When AlAsO4 (Cmmm) is calculated with PET-OMat-S+D3(BJ) (machine-learned potential) (remark: without LO-TO splitting), the ω$_{max}$(Γ) is 819 cm⁻¹.
When Ag$_{2}$HfCl$_{6}$ (R$\bar{3}$, No. 148) is calculated with r2SCAN meta-GGA, the directionally averaged hole effective mass (harmonic mean) is 2.342 mₑ.
When Li$_{2}$HgBr$_{4}$ (I$\bar{4}$2m, No. 121) is calculated with M06, the computed energy gap is 4.3 eV.
When W$_{2}$Nb (Cmmm, No. 65) is calculated with r2SCAN meta-GGA, the mean atomic volume is 16 Å³ per atom.
We ran MS2 on SnZr3STe7 (P3m1) (-3.6% biaxial strain in the (0001) plane) and found that its DOS near E$_{F}$ (about ±0.4 eV) is 0.368 states/eV per atom.
We ran r2SCAN meta-GGA on Pt$_{2}$Cu (C2/c, No. 15) (on the lattice of Al2Cu) and found that its DOS near E$_{F}$ (about ±0.2 eV) is 1.157 states/eV per atom, its Drude plasma energy ħω_p averaged over directions is 4.657 eV and its directionally averaged resistivity–mean free path product is 8.139 10⁻¹⁶ Ω m².
When BaAg$_{2}$Cl$_{8}$ (I422, No. 97) is calculated with DFT (PBEsol) (remark: doubtful), the static dielectric constant is 7.
We ran r2SCAN meta-GGA on Ta$_{3}$Mn (P4/mmm, No. 123) and found that its D$_{calc}$ is 15.37 g/cm3, its mean NN distance is 2.758 Å, its a-axis length is 4.491 Å, its unit-cell edge length c is 3.201 Å and its mean distance d$_{avg}$ of the 8 nearest atoms from the Mn site is 2.758 Å.
We ran DFT-LDA on Mg$_{4}$TeO$_{7}$ (R3, No. 146) (remark: doubtful: the cell and its end members may not have kept one structure) and found that its enthalpy of mixing ΔH$_{mix}$ from the Pa$\bar{3}$ end members MgO$_{2}$ and MgTe$_{2}$ is 251.1 meV atom⁻¹.
We ran DFT (PBEsol) on Al$_{5}$NP$_{3}$As (Imm2, No. 44) and found that its K$_{0}$ is 95 GPa.
When TaRuBi (F$\bar{4}$3m, No. 216) is calculated with PBEsol+DMFT, the largest long-lived d-shell local moment in the paramagnetic state is 0.000 μ_B and the largest instantaneous d-shell magnetic moment is 1.442 μ_B.
When ScZrV2Bi2 (I4mm) is calculated with PET-OMAD-S (machine-learned potential) (remark: without LO-TO splitting), the ω$_{max}$(Γ) is 273 cm⁻¹.
We ran r2SCAN meta-GGA on In$_{3}$Al$_{3}$N$_{5}$Sb (Cm, No. 8) and found that its N–neighbour distance averaged over the 4 closest atoms is 2.072 Å.
When KAgSe (P4/nmm, No. 129) (+5.4% shear strain between [001] and [110]) is calculated with vdW-DF-cx, the computed smallest direct gap is 0.451 eV.
We ran GFN1-xTB (tight binding) on C$_{4}$SiGe$_{5}$ (Cm, No. 8) (remark: without LO-TO splitting) and found that its ω$_{max}$(Γ) is 975 cm⁻¹.
When 1T-HfS$_{2}$ (-0.75% biaxial strain in the (0001) plane) is calculated with rev-vdW-DF2, the ΔE vs. the undeformed cell is 1.454 meV atom⁻¹ and the mean biaxial stress (tension positive) is -1.299 GPa.